When an O vacancy near the amorphous-Al₂O₃/bixbyite-In₂O₃(001) interface (5.1 Å into the amorphous Al2O3 from interface 2, at a site bonded to 3 Al, Fermi level at the VBM of bixbyite In2O3, against O2 molecules) is calculated with HSE06 (remark: one site in one model; a nearby site is lower; a lower state of another sort isn't counted; the defect moves or rebonds away from this site; a lower structure may be missing; not checked against measurements), the E_form(q = +2) is -1.46 eV.
We ran HSE06 on interstitial H near the interface of Al2O3 on Ge(001) (2.2 Å into the Ge from interface 2, the lower (001) face of Ge against Al2O3, bonded to 1 O at charge +1, bonded to 1 Ge at charge -1, Fermi level at the VBM of Ge, against H2 molecules) (remark: one site in one model; its depth differs with its charge; not checked against measurements) and found that its E_form(q = +1) is -0.44 eV.
When (N₂)_i in a-GaZnO (Ga:Zn = 2:1) (next to a void, where at charge 0 it settles as molecular N₂, both N atoms lacking metal bonds, Fermi level at the bottom of the conduction band, N₂ gas as the reference state) is calculated with HSE06 (relaxed in HSE06) (remark: a learned potential made the glass; not checked against measurements; without dispersion; one site in one model), the E_form, charge state 0 is 1.04 eV.
We ran rev-vdW-DF2 on TiO(CH₃CH(CH₃)O)2 on the N/Ti-terminated TiN(100) surface (remark: this method missed its lab check) and found that its formation energy referenced to solid Ti and gas-phase CH₄, H₂O and H₂ is -1.68 eV.
When atomic O adsorbate on Si-terminated Mo₃Si(110) with a preadsorbed O density of 14.8 per nm² (surface cell area 1.35 nm²) is calculated with r²SCAN+rVV10//rev-vdW-DF2 (remark: the same calculation in rev-vdW-DF2 missed its lab check on clean surfaces; the surface itself rearranges; the layer rearranges into a higher form than its reference, and a lower one may exist; the layer has a lower arrangement that the search missed), the formation energy relative to H₂O(g) and H₂(g) is -0.68 eV and the shift in adsorption energy vs. the clean surface (positive if weaker) is -0.07 eV.
We ran RPBE//rev-vdW-DF2 on Al/Ru-terminated RuAl(110) with adsorbed CH₃CH (remark: the same calculation in rev-vdW-DF2 missed its lab check; some starts fell apart, so it may be short-lived) and found that its formation energy relative to CH₄(g) and H₂(g) is 1.97 eV.
We ran optB88-vdW//rev-vdW-DF2 on SiH3SiH2 adsorbed on Si-terminated IrSi(011) (axes b < a < c) precovered with 2.5 CH2CHCH2 per nm² (surface cell area 1.57 nm²) (remark: the same calculation in rev-vdW-DF2 missed its lab check on clean surfaces) and found that its formation energy relative to SiH₄(g) and H₂(g) is -1.52 eV.
When interstitial oxygen near the interface between amorphous Al₂O₃ and the underlying amorphous InGaZn₄O₇ (0.1 Å from interface 1 on the amorphous Al₂O₃ side, bonded to 2 O when charged +2 and to 2 Al + 3 Zn when charged -2, E_F at the valence-band top of amorphous InGaZn₄O₇, relative to molecular O₂) is calculated with HISS (remark: one site in one model; not converged with the cell's size; not checked against measurements), the E_form(q = 0) is 1.11 eV.
We ran rev-vdW-DF2 on CH3NH adsorbed on Pt(111) (remark: this method missed its lab check) and found that its ΔE_f (vs. CH₄(g), NH₃(g), H₂(g)) is 0.61 eV.
We ran optB88-vdW//rev-vdW-DF2 on NH2NH adsorbed on Rh(111) precovered with 2.5 Me-amd per nm² (1.57 nm² cell, Me-amd: N,N'-dimethylacetamidinate) (remark: the same calculation in rev-vdW-DF2 missed its lab check on clean surfaces) and found that its formation energy relative to NH₃(g) and H₂(g) is 0.71 eV.
We ran r²SCAN+rVV10//rev-vdW-DF2 on SiH₃SiH₂ on the (110) surface of molybdenum precovered with 5.3 iodine atoms per nm² (surface cell area 1.12 nm²) (remark: the same calculation in rev-vdW-DF2 missed its lab check on clean surfaces; the layer rearranges into a higher form than its reference, and a lower one may exist; an adsorbate has partly split; an adsorbed state may be short-lived) and found that its formation energy relative to SiH₄(g) and H₂(g) is -1.92 eV and its shift in adsorption energy vs. the clean surface (positive if weaker) is 0.55 eV.
When an In vacancy near the interface of Al2O3 on In-terminated InP(001) (0.2 Å into the InP from interface 1, the upper cation-terminated (001) face of InP against Al2O3, at a site bonded to 3 O + 2 P, Fermi level at the VBM of InP, against tetragonal In) is calculated with HSE06 (remark: one site in one model; includes a wider rearrangement of the stack; not converged with the cell's size; a hybrid's energy for a metal is a doubtful reference; not checked against measurements), the E_form(q = -1) is 5.72 eV.
When interstitial H near the interface of Al2O3 on As-terminated GaAs(001) (4.4 Å into the amorphous Al2O3 from interface 1, the upper As-terminated (001) face of GaAs against Al2O3, bonded to 1 O at charge +1, bonded to 1 Al at charge -1, Fermi level at the VBM of GaAs, against H2 molecules) is calculated with HSE06 (remark: one site in one model; its depth differs with its charge; not checked against measurements), the E_form(q = -1) is 0.61 eV.
We ran r²SCAN+rVV10 on an O vacancy near the interface of amorphous SiO2 on monolayer MoS2 (6.1 Å into the amorphous SiO2 from interface 1, at a site bonded to 2 Si, Fermi level at the VBM of monolayer MoS2, against O2 molecules) (remark: one site in one model; not checked against measurements) and found that its E_form(q = +2) is 5.88 eV, its E_form(q = +1) is 6.07 eV and its E_form(q = 0) is 6.00 eV.
We ran r²SCAN+rVV10//rev-vdW-DF2 on CH₂OH adsorbed on (10-15)-oriented ruthenium after prior adsorption of 1.8 C₅H₅ groups per nm² (surface cell area 1.69 nm²) (remark: the same calculation in rev-vdW-DF2 missed its lab check on clean surfaces) and found that its ΔE_f (vs. CH₄(g), H₂O(g), H₂(g)) is 0.71 eV.
We ran r²SCAN on a near-interfacial O_i defect in a heterostructure of HfO₂/SiO₂ on Si₀.₅Ge₀.₅(001) epitaxially strained to Si (0.1 Å into the amorphous SiO2 from interface 1, the upper (001) face of Si0.5Ge0.5 against SiO2, bonded to 2 Si at charge 0, bonded to 2 Si at charge -2, Fermi level at the VBM of Si0.5Ge0.5, against O2 molecules) (remark: one site in one model; the defect moves or rebonds away from this site; not converged with the cell's size; not checked against measurements) and found that its E_form(q = 0) is -4.04 eV and its E_form(q = -1) is -2.53 eV.
When SiH3 adsorbed on Ni-terminated δ-Ni2Si(100) (axes b < a < c) precovered with 22.9 Ni per nm² (surface cell area 1.05 nm²) is calculated with optB88-vdW//rev-vdW-DF2 (remark: the same calculation in rev-vdW-DF2 missed its lab check on clean surfaces), the formation energy relative to SiH₄(g) and H₂(g) is -2.11 eV and the shift in adsorption energy vs. the clean surface (positive if weaker) is -0.47 eV.
When interstitial hydrogen near the interface between GeO₂ and Ge(111) (5.8 Å into the amorphous GeO2 from interface 1, bonded to 1 O at charge +1, bonded to 1 O at charge -1, Fermi level at the VBM of Ge, against H2 molecules) is calculated with r²SCAN (remark: one site in one model; includes a wider rearrangement of the stack; the H stays a proton, with its electrons on the stack's own atoms; not checked against measurements), the E_form(q = -1) is 1.17 eV.
When the CHCHCHCC/Ir(100) adsorption system is calculated with r²SCAN+rVV10//rev-vdW-DF2 (remark: the same calculation in rev-vdW-DF2 missed its lab check), the formation energy relative to CH₄(g) and H₂(g) is 4.42 eV.
We ran HISS on V_O near the SiO₂/polar-face 4H-SiC interface (model 3) (a-SiO₂/4H-SiC(000-1) (C face), interface 2, 5.2 Å into the a-SiO₂, site with 2 Si neighbours, E_F = E_VBM(4H-SiC), vs. O₂ molecules) (remark: one site in one model; not converged with the cell's size; not checked against measurements) and found that its E_form(q = +2) is 4.32 eV.
We ran r²SCAN on Al on Zr's site near the interface of amorphous ZrO2 on amorphous Al2O3 (0.7 Å into the amorphous ZrO2 from interface 1, at a site bonded to 7 O, Fermi level at the VBM of amorphous ZrO2, against fcc Al and hcp Zr) (remark: one site in one model; includes a wider rearrangement of the stack; not checked against measurements) and found that its E_form(q = +1) is 2.53 eV and its E_form(q = -1) is 3.52 eV.
When SiH3SiH2SiH2 adsorbed on Si-terminated NbSi2(10-12) precovered with 7.8 CH3O per nm² (1.53 nm² cell) is calculated with optB88-vdW//rev-vdW-DF2 (remark: the same calculation in rev-vdW-DF2 missed its lab check on clean surfaces; the surface itself rearranges; the layer rearranges into a higher form than its reference, and a lower one may exist), the formation energy relative to SiH₄(g) and H₂(g) is 0.34 eV.
We ran r²SCAN on O-vacancy defect in an a-In-W-O film composition of In:W = 14:1 (atomic) (averaged over sites, Fermi level at E_C, chemical potential from ½O₂) (remark: a learned potential made the glass; not checked against measurements; single trapped electrons weren't searched, and may be lower in hybrids) and found that its E_form, charge state +2 is 2.00 eV.
We ran HSE06 (relaxed in HSE06) on Cl at an interstitial site in amorphous In-Ga-Zn oxide (In:Ga:Zn = 4:1:1 at. ratio) (averaged over sites, Fermi level at E_C, chemical potential from ½Cl₂) (remark: a learned potential made the glass; not checked against measurements) and found that its E_form, charge state -1 is -0.61 eV.